Calculated properties

## wurtzite AlN [P63mc], Mo on Al's site, charge 0, spin 1/2, about Cs symmetry, nucleus: Al with 4 N at 1.87 to 1.91 Å, 3.3 Å from the atom with the most spin, mean of 2 alike
DD-PBE0 on HSE06 geometries results
remark: the ground state is unsure; the isotropic part lacks core polarization
isotropic ²⁷Al hyperfine coupling a: 6.76 MHz
axial ²⁷Al hyperfine coupling b (A∥ = a + 2b): 0.90 MHz